Simulation summary

## otherwise bare Ge(001)-(2×1) strained +1.5% in plane, reaction SiH3* → SiH2* + H* (decomposition of an adsorbed fragment; the group's H moves to a surface Ge atom that is three or more bonds from its site, and its Si atom bonds to a surface Ge atom that is two bonds from its site) at the two atoms of one dimer (Ge-SiH3 and Ge-H), slab model with a 2.64 nm² lateral cell
r2SCAN+rVV10 results
remark: other bonds change too; the saddle covers only part of the step
ΔZPE‡: -0.08 eV

## single Na adatom on one-layer MoTe2
r2SCAN+rVV10 results
remark: this method missed its lab check on barriers
activation energy for adatom hopping along the easiest direction: 0.051 eV

## the second transition state in the aqueous oxidation of the Si-Si bond of SiF3-SiH2OH (a cluster model of silicon) by H2O2, 3 further explicit waters, etchant at 1 mol/L, multistep oxidation; at this point: H transfer
B3LYP-D4/C-PCM results
Si–Si_LG distance (LG: leaving group): 2.343 angstrom
imaginary-mode frequency νi (magnitude): 416 cm^-1

## 3C-SiC (space group F-43m), Zn on Si's site, 3C polytype, charge -1, spin 1/2, about C3v symmetry, nucleus: Si with 4 C at 1.86 to 1.90 Å, 1.86 Å from the atom with the most spin, mean of 3 alike
HSE06 results
remark: the isotropic part lacks core polarization
eigenvalue of A(²⁹Si) closest to zero: 24.8 MHz
intermediate-magnitude principal value of the ²⁹Si hyperfine tensor: 25.2 MHz
largest-magnitude principal value of the ²⁹Si hyperfine tensor: 26.6 MHz